First-principles data

ScMnAlS4 (Imma), neutral Sc vacancy, 28-atom cell, from the pure elements
functional: LDA
remark: doubtful: it includes the strain energy of another functional's geometry
formation energy E$_f$: 6.12 eV

triclinic RbSbS$_2$ (No. 2), Bi$_\text{S}$ (site 1 of 4), substitution level 1/16
functional: PBEsol
remark: doubtful
calculated maximum gap around the Fermi energy: 0.545 eV

BaZn, (110) film, about 11 Å thick
functional: r2SCAN
work function φ: 2.44 eV

monoclinic Ca$_2$AlGaAs$_2$O$_2$ (No. 8)
functional: HSE06
ρ$_{calc}$: 3.955 g/cc
mean distance to the closest neighbouring atom: 2.097 Å
a-axis lattice constant: 23.86 Å
cell length b: 3.900 Å
lattice constant c: 6.752 Å
conventional unit cell angle β: 106.4 deg

orthorhombic UWB$_4$ (No. 65), V$_\text{U}$[0], 24 atoms per supercell
functional: HISS
remark: doubtful
total spin magnetic moment of the cell: 5.98 μ_B

orthorhombic Ga$_3$AlP$_2$As$_2$ (No. 35), Te$_\text{P}$, substitution level 1/8
functional: HSE06
calculated maximum gap around the Fermi energy: 1.899 eV
calculated E$_{LUMO}$ − E$_{HOMO}$: 0.000 eV

LaCoGeN (P4/nmm), (100) surface, 3.8 Å film
functional: PBEsol+DMFT
largest long-lived d-shell local moment in the paramagnetic state: 0.586 μ_B
largest instantaneous d-shell magnetic moment: 1.493 μ_B
quasiparticle mass renormalisation: 1.794

monoclinic Ga$_2$Ge$_2$O$_7$ (No. 14)
functional: r2SCAN
calculated maximum gap around the Fermi energy: 3.360 eV
calculated E$_{LUMO}$ − E$_{HOMO}$: 3.360 eV